Crystal, Space group, Case, Functional, Remark, Result
Ba2LuPO6, No. 225, +1.6% equibiaxial strain in (001), r²SCAN+rVV10+SOC, -, "energy relative to the unstrained cell 6.278 meV/atom; mean in-plane stress, positive in tension 4.889 GPa"
InGa3PSb3, No. 156, uniaxially strained by +2% along [0001], DFT (r2SCAN), -, mean transverse strain -0.353 %
Ba2MnTeO6, No. 225, -, DFT (PBEsol), not the ground state, net magnetic moment 0.50 μB per atom
cesium gallium iodide (Cs4GaI5), No. 79, -, hybrid DFT (HSE06), -, computed smallest direct gap 4.208 eV
B2PAs, No. 122, uniaxially strained by -4.5% along [110], GFN1-xTB (tight binding), -, "energy relative to the unstrained cell 28.05 meV/atom; uniaxial stress, positive in tension -16.61 GPa"
hafnium telluride (HfTe), No. 109, strained +2.25% in shear between [110] and [001], r²SCAN+SOC, -, energy relative to the unstrained cell 1.907 meV/atom; shear stress 1.160 GPa
MoRu3Co2 intermetallic, No. 187, -, hybrid DFT (HSE06), doubtful, formation energy 0.11 eV per atom
indium palladium arsenide (InPd5As), No. 123, -, DFT (r2SCAN), -, volume 16.2 Å³ per atom
Mn2FeAl intermetallic, No. 123, constrained to the Mn2FeGa lattice, hybrid DFT (HSE06), doubtful: it relaxed to a cell whose proportions differ from the given one's by over 8%, net magnetic moment 2.69 μB per atom
stannite-type copper zinc silicon sulfide, -, -, hybrid DFT (HSE06), doubtful: the cell isn't fully relaxed, mean electron effective mass 0.24 electron masses
magnesium tin oxide (Mg6SnO8), No. 225, -, DFT (r2SCAN), -, mean electron effective mass 0.36 electron masses
ordered ZnSe0.75Te0.25, No. 25, strained +3.6% in shear between [100] and [001], rVV10, without LO-TO splitting, highest zone-center phonon frequency 223 cm⁻¹